Simulation summary

- AgSeO4 [P-1, No. 2]: r²SCAN minimum selenium–oxygen bond distance d_min 1.65 angstrom, minimum silver–oxygen bond distance d_min 2.12 angstrom
- MgAg9In2 [P4/mmm]: r²SCAN nearest-neighbour spacing d(Ag–Ag) 2.90 angstrom, minimum magnesium–silver bond distance d_min 2.90 angstrom, minimum silver–indium bond distance d_min 2.95 angstrom
- C10H13N5O4 [P21, No. 4]: r²SCAN+rVV10 minimum hydrogen–oxygen bond distance d_min 0.98 angstrom, minimum hydrogen–nitrogen bond distance d_min 1.02 angstrom, minimum carbon–hydrogen bond distance d_min 1.08 angstrom, minimum carbon–nitrogen bond distance d_min 1.31 angstrom, minimum carbon–oxygen bond distance d_min 1.40 angstrom
- UI4Br [P-1, No. 2]: r²SCAN+rVV10 minimum uranium–bromine bond distance d_min 2.62 angstrom, minimum uranium–iodine bond distance d_min 2.86 angstrom
- Cs2RhNp2Se6 [P-1, No. 2]: r²SCAN+rVV10 minimum rhodium–selenium bond distance d_min 2.58 angstrom, minimum neptunium–selenium bond distance d_min 2.83 angstrom, minimum cesium–selenium bond distance d_min 3.54 angstrom
- CaSc5Ga6 [C2/m, No. 12]: r²SCAN minimum scandium–gallium bond distance d_min 2.86 angstrom, minimum calcium–gallium bond distance d_min 3.03 angstrom
- Ca2SiN2 [Cmce, No. 64]: r²SCAN minimum silicon–nitrogen bond distance d_min 1.72 angstrom, minimum calcium–nitrogen bond distance d_min 2.39 angstrom
- InV4Se8 [R-3m, No. 166]: r²SCAN minimum vanadium–selenium bond distance d_min 2.54 angstrom, minimum indium–selenium bond distance d_min 2.77 angstrom
- Fe2HBr6 [P-1, No. 2]: r²SCAN+U+rVV10 minimum hydrogen–bromine bond distance d_min 1.50 angstrom, minimum iron–bromine bond distance d_min 2.28 angstrom
- KTlAgF6 [C2, No. 5]: r²SCAN minimum thallium–fluorine bond distance d_min 2.11 angstrom, minimum silver–fluorine bond distance d_min 2.12 angstrom, minimum potassium–fluorine bond distance d_min 2.63 angstrom
- NpO2(NO3)2·3H2O [P-1, No. 2]: r²SCAN+rVV10 minimum hydrogen–oxygen bond distance d_min 0.97 angstrom, minimum nitrogen–oxygen bond distance d_min 1.21 angstrom, minimum neptunium–oxygen bond distance d_min 1.75 angstrom
- U2W2C3 [C2/m, No. 12]: r²SCAN minimum tungsten–carbon bond distance d_min 2.05 angstrom, minimum uranium–carbon bond distance d_min 2.44 angstrom